We ran r²SCAN on As1 Bi1 Ni1 O5 (space group P-1) and found that its elastic shear modulus is 41 GPa and its Young's modulus E is 105 GPa.

When Sc4Bi3Se (space group P-6m2) is calculated with r²SCAN+rVV10, the formation energy is -1.07 eV per atom.

When Cd2 Mg1 Se3 (space group Imm2) is calculated with Boltzmann equation in r²SCAN+rVV10, the ratio of coherence conductivity κ_c to total lattice thermal conductivity κ_L at room temperature (BTE with the r2SCAN functional) is 1.63 %, the anisotropy factor κ_lat(max)/κ_lat(min) at room temperature from the BTE with the r2SCAN meta-GGA is 1.35, the r2SCAN BTE phonon thermal conductivity κ_ph in the direction of poorest heat conduction at room temperature is 4.18 W/(m K), the mean fractional phonon linewidth ⟨Γ/ω⟩ at room temperature from vdW-corrected r²SCAN is 1.8 % and the directionally averaged lattice thermal conductivity κ_L at room temperature from the r2SCAN phonon BTE is 4.94 W/(m K).

We ran Boltzmann equation in the hybrid HSE06, with In's mass set to 24.3 on InVO4 (space group Cmcm) (temperature: 300, grain: 20, mass of: In, mass: 24.3) and found that its average lattice thermal conductivity at room temperature from the Boltzmann transport equation (HSE06, mass of one element changed) is 15.04 W/(m K), its largest principal value of the HSE06 BTE lattice thermal conductivity tensor at room temperature after mass substitution on one element is 18.60 W/(m K), its lowest directional κ_L at room temperature from the HSE06 phonon Boltzmann transport equation with one element's mass modified is 13.16 W/(m K), its ratio of maximum to minimum directional lattice thermal conductivity at room temperature from the Boltzmann transport equation with HSE06 and a modified atomic mass for one element is 1.41, its HSE06-BTE mean phonon thermal conductivity κ_ph at room temperature with no isotope disorder and the mass of one element substituted is 15.05 W/(m K) and its HSE06-BTE average phonon linewidth normalized by frequency at room temperature with mass substitution on one element is 1.35 %.

When Al2 Ni1 Y1 (space group Cmcm) is calculated with r²SCAN, the compression modulus is 97 GPa.

When Mg8 O16 V5 (space group P1) is calculated with r²SCAN with the gap of HSE06, with independent particles, the k (film, λ = 248 nm) is 0.40 and the film refractive index at 248 nm is 2.20.

When C4 Nb3 Ti1 (space group Cmmm) is calculated with r²SCAN, from the Fermi surface, the ⟨ω_p⟩ is 6.29 eV.

We ran r²SCAN on Ga4 Sb2 Sn1 Te1 (space group I-42m) (temperature: 900, carriers: electrons, doping: 19) and found that its electron POP scattering rate at 900 K (undoped crystal) is 17.1 per ps, its deformation potential constant E_1 for electrons is 8.1 eV and its electronic relative permittivity ε_el provided to AMSET is 15.6.

We ran r²SCAN on the (10-10) δ′-NbN surface (space group P6_3/mmc) and found that its surface formation energy is 2.47 J/m2.

We ran HSE on As2 K8 Te1 (space group R-3m) and found that its calculated bandgap is 0.96 eV.

We ran r²SCAN on ordered InAs0.25P0.75 (space group Amm2) and found that its mass density is 4.93 g cm⁻³, its ΔE vs. competing phases is 5 meV/atom and its cohesive energy of the solid is 3.20 eV per atom.

When LiZn2InTe4 (space group I-42m) is calculated with AMSET without the carriers' screening of phonons (r²SCAN's bands fitted to HSE06's, with spin-orbit coupling), the relative contribution of polar optical phonons to hole scattering in the pure crystal at 600 K is 94 %, the AMSET p-type PF_best/PF_worst at 600 K and the optimal doping for the best axis is 1.0, the doping-optimised p-type AMSET power factor along the most favourable axis at 600 K is 12.5 μW/(cm K²), the AMSET electrical conductivity at 600 K for a hole concentration of 10¹⁹ cm⁻³ is 39 S/cm and the μ_h (p = 10¹⁹ cm⁻³, 600 K, AMSET) is 24 cm²/Vs.

When Ba2 Sn1 Tl3 (space group P3m1) is calculated with r²SCAN, the calculated bandgap is 0.00 eV.

When Mg30 Ni1 O32 Zn1 (space group P4/mmm) (temperature: 300, mass of: Zn, mass: 118.7) is calculated with Boltzmann equation in r²SCAN+U, with Zn's mass set to 118.7, the average phonon linewidth-to-frequency ratio at room temperature from the r2SCAN+U Boltzmann transport equation with the mass of one element modified is 0.81 %, the relative contribution of four-phonon processes to the scattering of heat-carrying modes at room temperature, from the r²SCAN+U Boltzmann transport equation with the atomic mass of one element modified is 4.7 % and the phonon mean free path at 50% cumulative lattice thermal conductivity at room temperature (BTE, r2SCAN+U, one element's mass changed) is 557.5 nm.

We ran r²SCAN on the (100) Cd2 S1 Se2 Zn1 surface (space group Cmc2_1) and found that its ionization potential is 6.10 eV.

When Hf2 O1 (space group Pnnm) is calculated with r²SCAN, from the Fermi surface, the ⟨ω_p⟩ is 3.16 eV.

We ran Boltzmann equation in r²SCAN+U on Li1 Ni2 O4 (space group Imma) and found that its coherence fraction κ_C/κ_L at room temperature (r2SCAN+U, BTE) is 1.40 % and its average frequency-normalised phonon broadening at room temperature at the r2SCAN+U level is 0.7 %.

When the (10-11) H1 La1 S1 surface (space group P6_3/mmc) is calculated with r²SCAN, the surface formation energy is 0.91 J/m2.

We ran r²SCAN, with independent particles on Ac1 Hg2 O1 (space group P2_1/m) and found that its k (film, λ = 248 nm) is 1.38 and its film refractive index at 248 nm is 1.13.

We ran Eliashberg theory (on r²SCAN's linear response, with PBEsol's spin-orbit correction) on Ta3 Te2 (space group I4/mmm) and found that its λ_ep⟨(ħω)²⟩ is 102.6 meV² and its logarithmic moment ω_log of the Eliashberg spectral function at the r2SCAN level, after any spin-orbit correction is 11.8 meV.

We ran r²SCAN on N3 Sr1 W1 (space group P2_1/c) and found that its ion-clamped dielectric constant (r²SCAN) is 7.50.

We ran rev-vdW-DF2 on Ga2 Mg1 N4 Sn1 (space group Pmn2_1) and found that its net spin moment is 0.00 Bohr magnetons per atom.

We ran r²SCAN on Er2 Ge1 Ni1 (space group P2_1/m) and found that its mass density is 9.31 g cm⁻³, its ΔE vs. competing phases is 28 meV/atom and its DOS at E_F is 0.23 per eV per atom.

We ran r²SCAN on Ca2Si3O8 (space group C2/m) and found that its cell volume per atom is 10.4 Å^3/atom.